Computed values

* Ga2Se2Te in #109: r2SCAN+rVV10 density 4.99 g/cm³, energy above competing phases -10 meV/atom, cohesive energy 3.39 eV/atom
* Sr6YRh(BO3)6 in R-3: DFT (r2SCAN) density 4.51 g/cm³, energy above competing phases -18 meV/atom, cohesive energy 6.35 eV/atom